DFT results

[DD-r²SCANH with spin-orbit coupling] Sn₃SrO₄ (space group P6̄2c): theoretical electronic band gap = 2.8 eV
[HSE06] Lu₂Ba₂O₅ (space group Ima2): theoretical electronic band gap = 3.8 eV
[r2SCAN] GaSc (space group Pm3̄m): theoretical electronic band gap = 0.0 eV
[HSE06] ilmenite-type TaLiO₃: theoretical electronic band gap = 6.2 eV [lab value: TaLiO3 (R3c): band gap = 4.7 eV]
[QSGW] InZnGeAs₃ (space group Cm): theoretical electronic band gap = 0.5 eV
[HSE06+D3] Cu2CdGeTe2Se2 (space group C2): theoretical electronic band gap = 0.9 eV
[HSE06] SnCuF₆ (space group P1̄): theoretical electronic band gap = 4.6 eV
[HSE06] WSrN₃ (space group P1): theoretical electronic band gap = 2.0 eV
[HSE06] In₃AsS₂ (space group Immm): theoretical electronic band gap = 0.0 eV
[evGW0] LaCN₂F (space group Cmcm): theoretical electronic band gap = 5.9 eV
[HSE06 with spin-orbit coupling] MoMg₃O₆ (space group R3̄): theoretical electronic band gap = 3.8 eV
[HSE06] Sm2SiO5 (space group P21/c) (remark: 4f levels left out): theoretical electronic band gap = 6.5 eV